DFT results

a 4-atom Cu cluster on Ru(0001), lowest form found, unreacted with the surface by r²SCAN+rVV10 (remark: this method missed its lab check) => energy per metal atom referenced to the bulk phase of the metal 0.24 eV, cluster binding energy per atom with respect to atoms in vacuum (> 0 if bound) 3.89 eV, energy required to break up into separate 2- and 2-atom clusters on the surface 0.59 eV
Cu3 cluster on defective freestanding 1L-MoS2, with 1 of every 16 top-face S atoms missing, lowest total energy among the structures sampled, no cluster-surface reaction by rev-vdW-DF2 (remark: the same calculation in r2SCAN+rVV10 missed its lab check) => energy per metal atom referenced to the bulk phase of the metal 1.02 eV, cluster binding energy per atom with respect to atoms in vacuum (> 0 if bound) 2.58 eV
4-atom tungsten cluster supported on monolayer PtSe2 in the 1T phase, lowest total energy among the structures sampled, no cluster-surface reaction by DFT (PBEsol) (remark: the same calculation in r2SCAN+rVV10 missed its lab check; rests on an intact structure that is metastable against reacting with the surface) => energy per metal atom referenced to the bulk phase of the metal 3.49 eV, cluster binding energy per atom with respect to atoms in vacuum (> 0 if bound) 5.66 eV, energy required to break up into separate 2- and 2-atom clusters on the surface 5.75 eV
supported Cu_5 cluster on (2×1) Si(100) with a non-alternating OH/H termination (one of each per dimer, OH on one side of the row only), lowest total energy among the structures sampled, no cluster-surface reaction by r²SCAN+rVV10 (remark: this method missed its lab check; an atom lies within the surface; rests on an intact structure that is metastable against reacting with the surface) => energy per metal atom referenced to the bulk phase of the metal 1.24 eV, cluster binding energy per atom with respect to atoms in vacuum (> 0 if bound) 2.89 eV, energy required to break up into separate 3- and 2-atom clusters on the surface 1.23 eV
clean m-HfO2(-111) surface with an adsorbed Co_2 cluster, lowest total energy among the structures sampled, no cluster-surface reaction by DFT (PBEsol) (remark: the same calculation in r2SCAN+rVV10 missed its lab check) => energy per metal atom referenced to the bulk phase of the metal 2.68 eV, cluster binding energy per atom with respect to atoms in vacuum (> 0 if bound) 3.14 eV
Pd cluster with 3 atoms on Co(0001), lowest total energy among the structures sampled, no cluster-surface reaction by RPBE (remark: the same calculation in r2SCAN+rVV10 missed its lab check; this method wrongly makes the bulk metal magnetic) => energy per metal atom referenced to the bulk phase of the metal 0.08 eV
Pd3 cluster adsorbed on clean TiN(100), lowest total energy among the structures sampled, no cluster-surface reaction by r²SCAN+rVV10 (remark: this method missed its lab check; this method wrongly makes the bulk metal magnetic) => energy per metal atom referenced to the bulk phase of the metal 1.12 eV
Ag_2 on clean Ge(100)-p(2×2) with buckled dimers, lowest total energy among the structures sampled, no cluster-surface reaction by r²SCAN+rVV10 (remark: this method missed its lab check) => energy per metal atom referenced to the bulk phase of the metal 0.62 eV, cluster binding energy per atom with respect to atoms in vacuum (> 0 if bound) 2.55 eV